DFT results

Crystal & Symmetry & Method & Remark & Energy of formation [eV per atom] & experiment \\
\hline
Mo2TiWTe8 & #25 & rVV10 & - & -0.19 & - \\
Co7Mn & #123 & PBEsol & - & 0.06 & - \\
fluorite CaF2 & - & WC & - & -4.00 & formation enthalpy -1228 kJ/mol (298 K) \\
InAlO3 & C2/m & PBE & - & -2.17 & - \\
Pb3SnTi2O9 & P4/mmm & optB88-vdW & doubtful: it includes the strain energy of another functional's geometry & -2.26 & - \\
PbGe2C & P3m1 & PBE & doubtful: it includes the strain energy of another functional's geometry & 0.46 & - \\
YSc2Al2P5 & R3m & MACE-MPA-0 (machine-learned potential) & - & -0.97 & - \\
Al2Os & #71 & PBEsol & doubtful: it includes the strain energy of another functional's geometry & -0.16 & - \\